Calculated properties

crystal; symmetry; functional; result
BeNiPdO4; Imma; HSE06; sizes of the largest moments within atomic spheres (Ni) 1.70 μB
Y2Fe2Al; Immm; r2SCAN; net magnetic moment 0.00 μB/atom
trigonal LiSrUBr6; P-31c; r2SCAN+U; "electron density of states mass 7.7 m_e; effective density of conduction states at 300 K 5.4e+20 per cm³; distance to the next conduction band of its spin 0.00 eV; distance to the conduction bottom of the other spin 0.54 eV; hole density of states mass 31 m_e; effective density of valence states at 300 K 4.4e+21 per cm³"
tetragonal InHfRuO6; P42nm; r2SCAN; "field gradient Vzz (In) 4.86 ×10²¹ V/m²; field gradient's asymmetry (In) 0.09; quadrupole coupling size (In) 90.8 MHz; highest NQR line (In) 15.1 MHz; field gradient Vzz (Hf) 11.2 ×10²¹ V/m²; field gradient's asymmetry (Hf) 0.35"
cubic AlTi4Se8; F-43m; r2SCAN; "nearest neighbours (Al–Se) 2.41 Å; nearest neighbours (Ti–Se) 2.50 Å"
cubic Hf2Rh6C; Fm-3m; r2SCAN; volume 14.1 Å³/atom
orthorhombic ScIr6Al5; Immm; r2SCAN; "permittivity at 633 nm (ε1) 4.6; permittivity at 633 nm (ε2) 16"
RbAc2AlS5; I4/mcm; r2SCAN+rVV10; "electrons per atom (filled shells, Rb 4p) 6.0; band centre from the valence band top (filled shells, Rb 4p) -10.05 eV; electrons per atom (filled shells, Al 3p) 1.7; electrons per atom (filled shells, Ac 6d) 1.8; electrons per atom (filled shells, Ac 5f) 0.5; band centre from the valence band top (filled shells, Ac 5f) -2.69 eV"